Simulation summary

With r2SCAN, we obtain for Ag3AlSn (P21/m, No. 11) an interband ε2 at 3 eV of 11 and an interband ε2 at 5 eV of 3.3.

With r2SCAN, we obtain for Ag4Zn (C2/m, No. 12) an interband ε2 at 3 eV of 3.2 and an interband ε2 at 5 eV of 3.6.